We ran r2SCAN + a Boltzmann size-effect model on CuMg2 (Fddd, No. 70) ((010) top surface, current along [100], single crystal, fully diffuse surfaces, axes chosen so that a < b < c) (remark: not checked against measurements; its bulk resistivity comes from a calculation that missed its lab check) and found that its square-wire resistivity at 295 K (5 nm wide) is 25.7 μΩ cm, its square-wire resistivity at 295 K (10 nm wide) is 15.5 μΩ cm and its square-wire resistivity at 295 K (20 nm wide) is 10.3 μΩ cm.

We ran r2SCAN + a Boltzmann size-effect model on GeMgNi (Pnma, No. 62) ((011) single crystal, in-plane transport perpendicular to [100], fully diffuse surface scattering (p = 0)) (remark: not checked against measurements; its bulk resistivity comes from a calculation that missed its lab check) and found that its square-wire resistivity at 295 K (5 nm wide) is 45.6 μΩ cm, its square-wire resistivity at 295 K (10 nm wide) is 30.7 μΩ cm and its square-wire resistivity at 295 K (20 nm wide) is 23.0 μΩ cm.

When fluorite-type Ga2Pt (Fm-3m, No. 225) ((110) single crystal, in-plane transport perpendicular to [1-10], fully diffuse surface scattering (p = 0)) is calculated with r2SCAN + a Boltzmann size-effect model (remark: not checked against measurements; its bulk resistivity comes from a calculation that missed its lab check), the square-wire resistivity at 295 K (5 nm wide) is 27.6 μΩ cm, the square-wire resistivity at 295 K (10 nm wide) is 19.2 μΩ cm and the square-wire resistivity at 295 K (20 nm wide) is 14.7 μΩ cm.

When AgCa (Cmcm, No. 63) (single-crystalline, (111) top surface, I ∥ [1-10], specularity parameter p = 0 at all surfaces) is calculated with r2SCAN + a Boltzmann size-effect model (remark: not checked against measurements; its bulk resistivity comes from a calculation that missed its lab check), the square-wire resistivity at 295 K (5 nm wide) is 50.9 μΩ cm, the square-wire resistivity at 295 K (10 nm wide) is 32.7 μΩ cm and the square-wire resistivity at 295 K (20 nm wide) is 23.0 μΩ cm.

When SrPt3Al2 (P6/mmm) (averaged over orientations, single crystal with fully diffuse surfaces) is calculated with PBEsol + a Boltzmann size-effect model (remark: not checked against measurements; its bulk resistivity comes from a calculation that missed its lab check; the lattice has imaginary phonons at 295 K in one or more functionals), the square-wire resistivity at 295 K (5 nm wide) is 76.5 μΩ cm, the square-wire resistivity at 295 K (10 nm wide) is 47.9 μΩ cm, the square-wire resistivity at 295 K (20 nm wide) is 33.3 μΩ cm and the square-wire resistivity at 295 K (50 nm wide) is 24.6 μΩ cm.

We ran r2SCAN + a Boltzmann size-effect model on Nb3Be2 (P4/mbm) ((110) top surface, current along [001], single crystal with fully diffuse surfaces) (remark: not checked against measurements; its bulk resistivity comes from a calculation that missed its lab check) and found that its square-wire resistivity at 295 K (5 nm wide) is 38.8 μΩ cm, its square-wire resistivity at 295 K (10 nm wide) is 33.8 μΩ cm and its square-wire resistivity at 295 K (20 nm wide) is 31.4 μΩ cm.

We ran r2SCAN + a Boltzmann size-effect model on CrB-type ZrAl (Cmcm) ((010) top surface, current in that plane and perpendicular to [100], single crystal with fully diffuse surfaces) (remark: not checked against measurements; its bulk resistivity comes from a calculation that missed its lab check) and found that its square-wire resistivity at 295 K (5 nm wide) is 70.4 μΩ cm, its square-wire resistivity at 295 K (10 nm wide) is 56.6 μΩ cm and its square-wire resistivity at 295 K (20 nm wide) is 49.3 μΩ cm.

When Rh2Si (Pnma, No. 62) (single-crystalline, (110) top surface, I ∥ [1-10], specularity parameter p = 0 at all surfaces) is calculated with r2SCAN + a Boltzmann size-effect model (remark: not checked against measurements; its bulk resistivity comes from a calculation that missed its lab check), the square-wire resistivity at 295 K (5 nm wide) is 91.5 μΩ cm, the square-wire resistivity at 295 K (10 nm wide) is 75.9 μΩ cm and the square-wire resistivity at 295 K (20 nm wide) is 68.3 μΩ cm.

When MnP-type PdSi (Pnma) ((111) top surface, current in that plane and perpendicular to [1-10], single crystal with fully diffuse surfaces) is calculated with r2SCAN + a Boltzmann size-effect model (remark: not checked against measurements; its bulk resistivity comes from a calculation that missed its lab check), the square-wire resistivity at 295 K (5 nm wide) is 48.4 μΩ cm, the square-wire resistivity at 295 K (10 nm wide) is 31.7 μΩ cm and the square-wire resistivity at 295 K (20 nm wide) is 23.5 μΩ cm.

When L10 PdZn (P4/mmm) (averaged over orientations, single crystal with fully diffuse surfaces) is calculated with r2SCAN + a Boltzmann size-effect model (remark: not checked against measurements; its bulk resistivity comes from a calculation that missed its lab check), the square-wire resistivity at 295 K (5 nm wide) is 28.7 μΩ cm, the square-wire resistivity at 295 K (10 nm wide) is 16.5 μΩ cm, the square-wire resistivity at 295 K (20 nm wide) is 10.2 μΩ cm and the square-wire resistivity at 295 K (50 nm wide) is 6.45 μΩ cm.

When B1 CTi ((001) single crystal, in-plane transport perpendicular to [110], fully diffuse surface scattering (p = 0)) is calculated with r2SCAN + a Boltzmann size-effect model (remark: not checked against measurements; its bulk resistivity comes from a calculation that missed its lab check), the square-wire resistivity at 295 K (5 nm wide) is 59.1 μΩ cm, the square-wire resistivity at 295 K (10 nm wide) is 35.6 μΩ cm and the square-wire resistivity at 295 K (20 nm wide) is 23.4 μΩ cm.

When MgZn2-type LuOs2 (Fuchs–Sondheimer p = 0, no grain-boundary scattering, averaged over orientations) is calculated with RPBE + a Boltzmann size-effect model (remark: not checked against measurements; its bulk resistivity comes from a calculation that missed its lab check; the mean free path is too short for Boltzmann transport to be reliable), the square-wire resistivity at 295 K (5 nm wide) is 120 μΩ cm, the square-wire resistivity at 295 K (10 nm wide) is 105 μΩ cm, the square-wire resistivity at 295 K (20 nm wide) is 98.7 μΩ cm and the square-wire resistivity at 295 K (50 nm wide) is 94.8 μΩ cm.